Simulation summary

With HSE06 ΔSCF on r²SCAN geometries, we obtain for an O atom (neighbours Ga at 1.97 Å (which has 4 O), Zn at 2.03 Å (5 O), In at 2.09 Å (5 O), In at 2.33 Å (4 O); 2.39 Å from the defect) at an O vacancy (charge 0; the missing O was bonded to 1 In, 2 Ga and 1 Zn; nearest metals In at 1.6 Å, Zn at 2.0 Å, Ga at 2.3 Å, Ga at 2.5 Å and Ga at 2.8 Å) in a-InGaZnO4 (remark: not checked against measurements; a learned potential made the glass) an O 1s core-level binding energy shift relative to the O average in the defect-free film of -0.19 eV.
Calculations on an O atom (in O2; bonded to O, and to C of the surface) of reacted O2 (turned into CH3O2 (with CH3 from the slab, on Si)) on CH3-capped (101) facet of SiO2 in the α-cristobalite phase with 4.9 Si–CH3 bonds per nm² (surface coverage 0.61 nm⁻²) with r²SCAN ΔSCF on r²SCAN+rVV10 geometries (remark: not checked against measurements; other products may be lower; less sure, as electrons probably drifted into a level that the hole pulls down) yield an O 1s BE shift from O with 2 bonded H neighbors in H2O vapor of -1.05 eV and a final-state term of ΔBE(O 1s) vs. gas-phase H2O (reference O bonded to 2 H) of -2.76 eV.
With HSE06 ΔSCF on r²SCAN+rVV10 geometries, we obtain for an O atom (bonded to Ru, and to Hf of the surface; one of 2 alike) of intact adsorbed RuO4 on hydroxylated monoclinic HfO2 (-111) facet with 2.3 terminal OH and 2.3 μ-OH groups per nm² (surface coverage 0.76 nm⁻²) (remark: not checked against measurements; less sure, as electrons probably drifted into a level that the hole pulls down) an O 1s core-level shift with respect to Ru-bound O in gaseous RuO4 of -3.63 eV.
With HSE06 ΔSCF on r²SCAN geometries, we obtain for an O atom (neighbours Ga at 1.84 Å (which has 4 O), Ga at 2.05 Å (5 O), Zn at 2.07 Å (5 O), In at 2.30 Å (4 O); 2.94 Å from the defect) at interstitial H (charge -1; as H on metal; nearest metals In at 1.7 Å, Ga at 2.9 Å, In at 3.0 Å, In at 3.4 Å and In at 3.4 Å) in amorphous oxide with a metal composition of In:Ga:Zn = 3:1:2 (remark: not checked against measurements; a learned potential made the glass; usually not the lowest form at this charge; without the cell's charged background, about 0.2 eV higher per unit of positive charge) an O 1s core-level binding energy shift relative to the O average in the defect-free film of 0.14 eV.
Calculations on Sn on In's site next to interstitial O in bixbyite In2O3 (space group Ia-3) (charge +1, on the In site with 6 O at 2.13 to 2.23 Å, atom: O with 1 O at 1.49 Å, 1 Sn at 2.02 Å and 1 In at 2.22 Å, part of the defect) with r²SCAN ΔSCF (remark: such values missed their lab check) yield an O 1s core-electron binding energy shift (ΔCEBE) relative to the pristine lattice of 2.48 eV, an initial-state component of the oxygen 1s XPS chemical shift, referenced to the defect-free host of 1.98 eV and a ΔE_B(O 1s) due to final-state effects (vs. the pristine host) of 0.50 eV.
Calculations on an O atom (bonded to C, and to Al of the surface) of intact adsorbed HCOOH on am-Al2O3 with a surface OH concentration of 7.2 per nm² (surface coverage 0.90 nm⁻²) with r²SCAN ΔSCF on r²SCAN+rVV10 geometries (remark: not checked against measurements; one small patch, and a learned potential made the glass; the surface is metastable, as it has a lower form; at best metastable, as a reacted form is lower) yield an O 1s core-level shift with respect to C-bound O in gaseous HCOOH of 0.00 eV, an initial-state component of the O 1s binding energy shift with respect to O bound to C in gaseous HCOOH of 1.25 eV and a screening term in ΔE_B(O 1s) relative to C-bound O in HCOOH(g) of -1.25 eV.